First-principles data

## α-cristobalite SiO2(101) surface with 4.9 single silanol groups per nm², O atom (in C5MoO5; bonded to C) of the adsorbed product of the step Mo(CO)6 → Mo(CO)5* + CO, areal coverage of 0.61 per square nanometer
r2SCAN ΔSCF on r2SCAN+rVV10 geometries results
remark: not checked against measurements; the product may have lower forms
core-level O 1s binding-energy shift (relative to O bonded to C in gaseous hexacarbonylmolybdenum): -1.77 eV
initial-state part of the O 1s shift (relative to O bonded to C in gaseous hexacarbonylmolybdenum): -1.22 eV
final-state (screening) part of the O 1s shift (relative to O bonded to C in gaseous hexacarbonylmolybdenum): -0.55 eV

## InGaZnO4 in a low-density amorphous state at 5.53 g/cm³, O atom (neighbours Ga at 1.82 Å (which has 4 O), In at 2.05 Å (5 O), In at 2.25 Å (4 O); 3.21 Å from the defect) at an O vacancy holding one H (charge -1; as H on metal; the missing O was bonded to 2 In and 1 Ga; nearest metals In at 1.9 Å, Ga at 1.9 Å, In at 2.1 Å, Zn at 3.9 Å and Zn at 3.9 Å)
HSE06 ΔSCF on r2SCAN geometries results
remark: not checked against measurements; a learned potential made the glass; metals trap two of the electrons, and in HSE06 such forms are almost never as stable as charge +1; without the cell's charged background, about 0.2 eV higher per unit of positive charge
core-level O 1s binding-energy shift (relative to its element's mean in the defect-free film): -0.71 eV

## amorphous Al2O3 on amorphous SiO2, O atom (bonded to 1 Si at 1.61 Å and 1 Al at 1.72 Å with an angle of 124°; 0.2 Å into the amorphous SiO2 from the interface) in a stack
PBEsol ΔSCF on HSE06 geometries results
remark: atoms' shifts narrowly missed their lab check; one small model of the interface; includes this model's interface dipole
core-level O 1s binding-energy shift (relative to the mean line inside the amorphous Al2O3): 0.07 eV
initial-state part of the O 1s shift (relative to the mean line inside the amorphous Al2O3): -0.21 eV
final-state (screening) part of the O 1s shift (relative to the mean line inside the amorphous Al2O3): 0.28 eV

## clean (110)-oriented NiAl surface, O atom (bonded to H and O) of intact adsorbed H2O2, areal coverage of 1.08 per square nanometer
r2SCAN ΔSCF on r2SCAN+rVV10 geometries results
remark: not checked against measurements; at best metastable, as a reacted form is lower
core-level O 1s binding-energy shift (relative to O bonded to H and O in gaseous H2O2, after adding the adsorbate-free surface's work function): -4.40 eV
initial-state part of the O 1s shift (relative to O bonded to H and O in gaseous H2O2, after adding the adsorbate-free surface's work function): 0.94 eV
final-state (screening) part of the O 1s shift (relative to O bonded to H and O in gaseous H2O2, after adding the adsorbate-free surface's work function): -5.34 eV

## SiO2-covered Si(110) (model #2), O atom (bonded to 1 Si at 1.53 Å; 0.0 Å from the defect's centre; 3.6 Å into the amorphous SiO2 from the interface) at an O dangling bond (backed by one Si) (charge -1; 3.6 Å into the amorphous SiO2 from the interface) in a stack
PBEsol ΔSCF on HSE06 geometries results
remark: atoms' shifts narrowly missed their lab check; one small model of the interface
core-level O 1s binding-energy shift (relative to the same atom without the defect): -4.83 eV
initial-state part of the O 1s shift (relative to the same atom without the defect): -3.89 eV
final-state (screening) part of the O 1s shift (relative to the same atom without the defect): -0.94 eV

## bare (110)-oriented tungsten surface, O atom (bonded to Ru, and to 3 W of the surface; one of 3 alike) of intact adsorbed RuO4, areal coverage of 0.88 per square nanometer
r2SCAN ΔSCF on r2SCAN+rVV10 geometries results
remark: not checked against measurements; partly dissociated, with a bond stretched by over 18%; at best metastable, as a reacted form is lower
core-level O 1s binding-energy shift (relative to O bonded to Ru in gaseous RuO4, after adding the adsorbate-free surface's work function): -3.26 eV
initial-state part of the O 1s shift (relative to O bonded to Ru in gaseous RuO4, after adding the adsorbate-free surface's work function): -0.43 eV
final-state (screening) part of the O 1s shift (relative to O bonded to Ru in gaseous RuO4, after adding the adsorbate-free surface's work function): -2.83 eV

## amorphous HfO2 layer between (001)-oriented TiN electrodes, O atom (bonded to 1 Al at 1.84 Å and 2 Hf at 2.01 to 2.15 Å; bonded to the added Al; 4.4 Å into the amorphous HfO2 from the electrode's outer plane) at Al on N's site (2.6 Å into the amorphous HfO2 from the electrode's outer plane) in a stack
LAK ΔSCF on r2SCAN geometries results
remark: atoms' shifts narrowly missed their lab check; one small model of the interface; the stack has a lower, rebuilt form; includes a wider rearrangement of the stack; atoms move off their sites; the shift's zero is unsure by a few tenths of an eV
core-level O 1s binding-energy shift (relative to the mean line 3 to 5.5 Å from the metal in the amorphous HfO2 without the defect): 0.59 eV

## indium gallium oxide (amorphous, 1 In per 2 Ga), O atom (of a hydroxyl; neighbours In at 2.10 Å (which has 5 O), In at 2.15 Å (6 O); H at 0.979 Å; 0.98 Å from the defect) at interstitial H (charge -1; as a hydroxyl; nearest metals Ga at 2.5 Å, In at 2.6 Å, Ga at 2.7 Å, In at 2.7 Å and In at 3.5 Å)
LAK ΔSCF on r2SCAN geometries results
remark: a learned potential made the glass; metals trap two of the electrons, and in HSE06 such forms are almost never as stable as charge +1; includes a lasting rearrangement of the glass; without the cell's charged background, about 0.2 eV higher per unit of positive charge
core-level O 1s binding-energy shift (relative to its element's mean in the defect-free film): 0.49 eV

## clean c-TaN(100) with a distorted structure, O atom (bonded to C, and to Ta of the surface) of intact adsorbed acetic acid, areal coverage of 0.65 per square nanometer
r2SCAN ΔSCF on r2SCAN+rVV10 geometries results
remark: not checked against measurements; the thin slab distorts; the surface is metastable, as it has a lower form; the slab is probably too thin, so it may be 0.4 eV off; at best metastable, as a reacted form is lower
core-level O 1s binding-energy shift (relative to O bonded to C in gaseous AcOH, after adding the adsorbate-free surface's work function): -3.09 eV
initial-state part of the O 1s shift (relative to O bonded to C in gaseous AcOH, after adding the adsorbate-free surface's work function): -0.06 eV
final-state (screening) part of the O 1s shift (relative to O bonded to C in gaseous AcOH, after adding the adsorbate-free surface's work function): -3.03 eV

## non-crystalline In–Ga–Zn oxide with [In]:[Ga]:[Zn] = 1:1:4, O atom (neighbours Zn at 1.88 Å (which has 4 O), Zn at 1.92 Å (4 O), In at 2.27 Å (6 O), Zn at 2.47 Å (4 O); 2.57 Å from the defect) at an O vacancy holding one H (charge -1; as H on metal; the missing O was bonded to 4 Zn; nearest metals Zn at 1.1 Å, Zn at 1.6 Å, Zn at 2.2 Å, Zn at 3.2 Å and Zn at 3.3 Å)
HSE06 ΔSCF on r2SCAN geometries results
remark: not checked against measurements; a learned potential made the glass; metals trap two of the electrons, and in HSE06 such forms are almost never as stable as charge +1; includes a lasting rearrangement of the glass; without the cell's charged background, about 0.2 eV higher per unit of positive charge
core-level O 1s binding-energy shift (relative to its element's mean in the defect-free film): -0.88 eV

## amorphous In2O3, O atom (neighbours In at 2.02 Å (which has 6 O), In at 2.04 Å (5 O), In at 2.18 Å (6 O); 3.59 Å from the defect) at interstitial H (charge -1; as H on metal; nearest metals In at 1.8 Å, In at 2.2 Å, In at 2.8 Å, In at 3.4 Å and In at 3.5 Å)
r2SCAN ΔSCF results
remark: not checked against measurements; a learned potential made the glass; usually not the lowest form at this charge; without the cell's charged background, about 0.2 eV higher per unit of positive charge
core-level O 1s binding-energy shift (relative to its element's mean in the defect-free film): -0.32 eV

## 4H-SiC(11-20)/SiO2 interface structure, O atom (bonded to 3 Si at 1.81 to 1.85 Å; 4.5 Å from the defect's centre; 0.5 Å into the amorphous SiO2 from the interface) at an O vacancy (charge +1; spin moment 1 μB; 0.6 Å into the amorphous SiO2 from the interface) in a stack
r2SCAN ΔSCF on HSE06 geometries results
remark: atoms' shifts narrowly missed their lab check; one small model of the interface; the mean of any spin-split line
core-level O 1s binding-energy shift (relative to the mean line inside the amorphous SiO2 without the defect): 1.67 eV

## clean Ge(100)-p(2×2) surface with asymmetric dimers, O atom (in ClMoO2; bonded to Mo, and to Ge of the surface) of the adsorbed product of the step MoO2Cl2 → MoO2Cl* + Cl*, areal coverage of 0.78 per square nanometer
r2SCAN ΔSCF on r2SCAN+rVV10 geometries results
remark: not checked against measurements; the product may have lower forms; less sure, as electrons probably drifted into a level that the hole pulls down
core-level O 1s binding-energy shift (relative to O bonded to Mo in gaseous MoO2Cl2): -3.26 eV
final-state (screening) part of the O 1s shift (relative to O bonded to Mo in gaseous MoO2Cl2): -2.48 eV

## amorphous In-Zn oxide (In:Zn = 1:5), O atom (of those within 4 Å) whose 1s level changes most at an O vacancy (charge +2)
LAK ΔSCF on r2SCAN geometries results
remark: not checked against measurements; a learned potential made the glass; without the cell's charged background, about 0.2 eV higher per unit of positive charge; some sites include a lasting rearrangement of the glass
core-level O 1s binding-energy shift (relative to its element's mean in the defect-free film, mean over 8 sites): 0.09 eV
core-level O 1s binding-energy shift (relative to its element's mean in the defect-free film, lowest of 8 sites): -0.68 eV
core-level O 1s binding-energy shift (relative to its element's mean in the defect-free film, highest of 8 sites): 0.72 eV
core-level O 1s binding-energy shift (relative to its element's mean in the defect-free film, mean over the 3 sites where it's bonded to 1 In and 3 Zn): 0.23 eV
core-level O 1s binding-energy shift (relative to its element's mean in the defect-free film, mean over the 4 sites where it's bonded to 4 Zn): 0.17 eV

## beta-Ga2O3 [C2/m], Al_Ga-Si_Ga, charge +1, on the Ga site with 6 O at 1.94 to 2.07 Å and the Ga site with 4 O at 1.84 to 1.87 Å, atom: O with 1 Si at 1.66 Å and 1 Al at 2.00 Å, 1.7 Å from the defect
PBEsol ΔSCF on r2SCAN geometries results
remark: such values missed their lab check
core-level O 1s binding-energy shift (relative to the same site in the perfect crystal): 0.68 eV
core-level O 1s binding-energy shift (relative to the mean over O's sites in the perfect crystal): 0.79 eV

## non-crystalline In–Ga–Zn oxide with [In]:[Ga]:[Zn] = 1:2:1, O atom (neighbours Ga at 1.86 Å (which has 5 O), Zn at 1.91 Å (4 O), In at 2.06 Å (5 O); 2.53 Å from the defect) at an O vacancy (charge +2; the missing O was bonded to 1 In and 2 Ga; nearest metals In at 1.8 Å, Ga at 1.9 Å, Ga at 2.2 Å, Ga at 3.5 Å and Zn at 3.7 Å)
LAK ΔSCF on r2SCAN geometries results
remark: not checked against measurements; a learned potential made the glass; includes a lasting rearrangement of the glass; without the cell's charged background, about 0.2 eV higher per unit of positive charge
core-level O 1s binding-energy shift (relative to its element's mean in the defect-free film): -0.49 eV

## alpha-Al2O3 [R-3c], C_Al-O_i, charge +1, atom: O with 1 C at 1.41 Å and 1 O at 1.47 Å, part of the defect
r2SCAN ΔSCF results
remark: such values missed their lab check
core-level O 1s binding-energy shift (relative to the perfect crystal): 2.74 eV
initial-state part of the O 1s shift (relative to the perfect crystal): 3.29 eV
final-state (screening) part of the O 1s shift (relative to the perfect crystal): -0.55 eV

## gallium zinc oxide (amorphous, 2 Ga per 1 Zn), O atom (of a hydroxyl; neighbours Ga at 1.85 Å (which has 4 O), Ga at 1.97 Å (4 O); H at 0.984 Å; 0.98 Å from the defect) at interstitial H (charge -1; as a hydroxyl; nearest metals Ga at 2.5 Å, Ga at 2.5 Å, Zn at 2.9 Å, Ga at 3.0 Å and Ga at 3.2 Å)
r2SCAN ΔSCF results
remark: a learned potential made the glass; metals trap two of the electrons, and in HSE06 such forms are almost never as stable as charge +1; includes a lasting rearrangement of the glass; without the cell's charged background, about 0.2 eV higher per unit of positive charge
core-level O 1s binding-energy shift (relative to its element's mean in the defect-free film): 1.53 eV

## clean rutile SnO2(110) surface, O atom (in ClMoO2; bonded to Mo, and to Sn of the surface) of the adsorbed product of the step MoO2Cl2 → MoO2Cl* + Cl*, areal coverage of 0.78 per square nanometer
PBEsol ΔSCF on r2SCAN+rVV10 geometries results
remark: not checked against measurements; the product may have lower forms; less sure, as electrons probably drifted into a level that the hole pulls down
core-level O 1s binding-energy shift (relative to O bonded to Mo in gaseous MoO2Cl2): -1.38 eV

## HfO2 on Si(001), O atom (bonded to 3 Hf at 1.96 to 2.19 Å; 2.2 Å into the amorphous HfO2 from the interface) in a stack
PBEsol ΔSCF on HSE06 geometries results
remark: atoms' shifts narrowly missed their lab check; one small model of the interface
core-level O 1s binding-energy shift (relative to the mean line inside the amorphous HfO2): -0.26 eV
initial-state part of the O 1s shift (relative to the mean line inside the amorphous HfO2): -0.23 eV
final-state (screening) part of the O 1s shift (relative to the mean line inside the amorphous HfO2): -0.03 eV

## monoclinic HfO2(001) slab supported on non-crystalline SiO2, O atom (bonded to 1 Si at 1.60 Å and 1 Hf at 1.96 Å with an angle of 131°; 5.5 Å from the defect's centre; 0.6 Å into the amorphous SiO2 from the interface) at interstitial H (charge -1; 0.8 Å into the amorphous SiO2 from the interface) in a stack
PBEsol ΔSCF on HSE06 geometries results
remark: atoms' shifts narrowly missed their lab check; one small model of the interface; includes this model's interface dipole
core-level O 1s binding-energy shift (relative to the mean line inside the monoclinic HfO2 without the defect): -0.29 eV
initial-state part of the O 1s shift (relative to the mean line inside the monoclinic HfO2 without the defect): -1.05 eV
final-state (screening) part of the O 1s shift (relative to the mean line inside the monoclinic HfO2 without the defect): 0.76 eV

## SiO2 on polar Al0.25Ga0.75N surfaces, O atom (bonded to 2 Si at 1.61 to 1.62 Å with an angle of 130°; 6.2 Å into the amorphous SiO2 from the interface at the N face (000-1) of Al0.25Ga0.75N) in a stack
PBEsol ΔSCF on HSE06 geometries results
remark: atoms' shifts narrowly missed their lab check; one small model of the interface
core-level O 1s binding-energy shift (relative to the mean line inside the amorphous SiO2): -0.02 eV
initial-state part of the O 1s shift (relative to the mean line inside the amorphous SiO2): -0.14 eV
final-state (screening) part of the O 1s shift (relative to the mean line inside the amorphous SiO2): 0.12 eV

## amorphous In-Ga-Zn oxide (In:Ga:Zn = 1:1:2), O atom (of a hydroxyl; neighbours Zn at 1.99 Å (which has 4 O), Zn at 2.19 Å (5 O), In at 2.28 Å (6 O); H at 0.969 Å; 0.97 Å from the defect) at interstitial H (charge -1; as a hydroxyl; nearest metals Zn at 2.4 Å, Zn at 2.5 Å, In at 2.7 Å, Zn at 2.8 Å and Zn at 3.3 Å)
LAK ΔSCF on r2SCAN geometries results
remark: a learned potential made the glass; metals trap two of the electrons, and in HSE06 such forms are almost never as stable as charge +1; includes a lasting rearrangement of the glass; without the cell's charged background, about 0.2 eV higher per unit of positive charge
core-level O 1s binding-energy shift (relative to its element's mean in the defect-free film): 1.85 eV

## SiO2 on the (110) surface of Si0.75Ge0.25 constrained in plane to the silicon lattice, O atom (bonded to 1 H at 0.99 Å and 2 Si at 1.74 to 1.88 Å; bonded to the added H; 1.1 Å into the amorphous SiO2 from the interface) at interstitial H (charge +1; 1.3 Å into the amorphous SiO2 from the interface) in a stack
r2SCAN ΔSCF on HSE06 geometries results
remark: atoms' shifts narrowly missed their lab check; one small model of the interface
core-level O 1s binding-energy shift (relative to the same atom without the defect): 3.04 eV